Computed values

[optB86b-vdW] parallel MoSe2 bilayer at 50% of the in-plane displacement from AbA BcB to AbA CaC, strain: -4% biaxial, stacking order: bottom → top, anions: uppercase (remark: not checked against measurements; sensitive to the choice of valence shells): relative energy with respect to AbA BcB stacking = 13.60 meV per unit cell, spacing of the atomic planes bounding the van der Waals gap = 3.356 angstrom
[HSE06-D3(BJ) on r2SCAN+rVV10 geometries] monolayer MoSe2 capped with one WSSe layer (Se-W-S, S facing up) in AbA CaC stacking order, site order bottom to top, uppercase = anion, coherently strained layers (remark: not checked against measurements; sensitive to the layer spacing, which this method didn't relax): relative energy with respect to AbA BcB stacking = -1.82 meV per unit cell